First-principles data

formula & space group & functional & result \\
\hline
La2Au4Ga3Sb & P-4m2 & r²SCAN & unscreened plasma energy of free electrons 4.34 eV; least unscreened plasma energy over polarisations 3.24 eV; lowest plasmon 12.56 eV; plasmonic quality −ε1/ε2 at 633 nm 0.15; sunlight absorbed by an opaque piece 40 %; daylight through a 10 nm film 25 % \\
Zr5GeBi3 & P63/mcm & r²SCAN & unscreened plasma energy of free electrons 2.63 eV; least unscreened plasma energy over polarisations 2.29 eV; lowest plasmon 17.03 eV; plasmonic quality −ε1/ε2 at 633 nm 0.03; sunlight absorbed by an opaque piece 44 %; daylight through a 10 nm film 28 % \\
AuSn3Se4 & I4/mmm & r2SCAN+rVV10 & unscreened plasma energy of free electrons 3.90 eV; least unscreened plasma energy over polarisations 3.78 eV; lowest plasmon 15.97 eV; sunlight absorbed by an opaque piece 42 %; daylight through a 10 nm film 14 %; width of hyperbolic range 0.00 eV \\
V3Mo2Rh & P4/mmm & r²SCAN & unscreened plasma energy of free electrons 3.92 eV; least unscreened plasma energy over polarisations 3.43 eV; lowest plasmon 11.18 eV; plasmonic quality −ε1/ε2 at 633 nm 0.31; sunlight absorbed by an opaque piece 32 %; daylight through a 10 nm film 15 % \\